crystal  symmetry  system  functional  remark  result
SnCrTe3  -  nanosheet  DFT (PBE)  -  calculated E_gap 0.16 eV
MoSe2  -  nanosheet  SCAN  -  ionization potential 5.54 eV
hexagonal MoN  P63/mmc  carbon on the nitrogen site (C_N), 1 in 16  DFT (PBEsol)  -  electronic DOS in a window of about ±0.4 eV centered on the Fermi energy 0.387 states/eV per atom
wurtzite-kesterite Ag2ZnSiS4  -  -  MACE-MPA-0+D3(BJ) (machine-learned potential)  -  V/N 20.5 Å³ per atom
ε-TiO  -  -  r2SCAN meta-GGA  doubtful  electronic DOS in a window of about ±0.2 eV centered on the Fermi energy 0.101 states/eV per atom
tetragonal RuPd2NiGe2  P-4m2  -  DFT (PBE)  doubtful  electronic DOS in a window of about ±0.4 eV centered on the Fermi energy 0.749 states/eV per atom
natroxalate (NaCO2)  -  (001) slab, 20.8 Å film  r2SCAN+rVV10  -  calculated E_gap 0.00 eV
orthorhombic Al2GaAs3  Cmc21  -  DFT-LDA  -  me* 0.29 m_0